Simulation summary

Compound & Symmetry & Case & Functional & Remark & Result \\
\hline
Si2N2O & Cmc21 & (010) surface, 11.0 Å film & RPBE & doubtful: it includes the strain energy of another functional's geometry & surface energy σ 1.9 J/m² \\
(001) RbFeS$_{2}$ surface & C2/c, No. 15 & 7.2 Å slab & PET-OMat-S (machine-learned potential) & - & surface energy σ 0.4 J/m² \\
GeSi$_{2}$O$_{6}$ & C2, No. 5 & N-on-O substitution (site 2 of 3), 4.17% N-doped & GGA-PBE & - & total spin moment per cell 1 μ_B; maximum spin magnetic moment on a single atom 0.302 μ_B \\
AuCo$_{2}$NiSn$_{4}$ & P2/m, No. 10 & - & GGA-PBEsol & - & crystal density 9.881 g/cm^3; mean nearest-neighbour (NN) spacing 2.553 Å; unit-cell edge length a 5.182 Å; lattice constant b 3.889 Å; c 7.076 Å; cell angle beta (conventional cell) 91.02 ° \\